VSnS$_{4}$ (space group P$\bar{3}$m1, #164), under uniaxial strain of +1% in the [1$\bar{1}$00] direction, other dimensions fixed
functional: optB88-vdW
density of states within about 0.2 eV of the Fermi level: 0.345 states/eV per atom
spin polarisation near the Fermi level: 89.53 %
largest spin moment on one atom: 1.217 μB

hexagonal FeTe, uniaxially strained by +1% along [0001]
functional: DFT (LDA)
density of states within about 0.2 eV of the Fermi level: 1.015 states/eV per atom
mean Fermi velocity: 2.720 10⁵ m/s
spin polarisation near the Fermi level: -39.91 %
largest spin moment on one atom: 2.050 μB
measured: unstrained FeTe (P4/nmm): ordered moment 2.3 μB (for Fe, approximate)

CdSnSb2 (space group R3m)
functional: revTPSS
density of states within about 0.2 eV of the Fermi level: 0.205 states/eV per atom
mean Fermi velocity: 4.732 10⁵ m/s

α-WB, (001) plane strained biaxially by +0.8%
functional: DFT-PBEsol
density of states within about 0.2 eV of the Fermi level: 0.299 states/eV per atom
energy relative to the unstrained cell: 2.412 meV/atom
mean in-plane stress, positive in tension: 4.911 GPa

FeCo (space group R$\bar{3}$m, #166)
functional: PW91
density of states within about 0.2 eV of the Fermi level: 1.228 states/eV per atom
mean Fermi velocity: 2.754 10⁵ m/s
spin polarisation near the Fermi level: -32.48 %
largest spin moment on one atom: 2.409 μB
measured: Fe0.5Co0.5 (alloy): ordered moment 2.9 μB (for Fe, neutron diffraction)

Heusler MnFe$_{2}$Ge
functional: LAK
remark: not the ground state
density of states within about 0.2 eV of the Fermi level: 1.026 states/eV per atom
mean Fermi velocity: 2.803 10⁵ m/s
spin polarisation near the Fermi level: -52.15 %
largest spin moment on one atom: 2.701 μB

Sc$_{2}$AlSb$_{3}$ (space group P$\bar{6}$m2, #187)
functional: PBE+rVV10L
density of states within about 0.2 eV of the Fermi level: 0.323 states/eV per atom

AlWMo (space group Imm2, #44), 4 GPa
functional: WC
density of states within about 0.2 eV of the Fermi level: 0.634 states/eV per atom
mean Fermi velocity: 4.898 10⁵ m/s